Computed values

Within DFT (LDA), a neutral hafnium monovacancy (VHf) in orthorhombic HfTiSi<sub>2</sub>O<sub>8</sub> [C222] (48 atoms per supercell, pure elements as reference) (remark: doubtful: it includes the strain energy of another functional's geometry) is found to have a defect formation energy of 16.29 eV.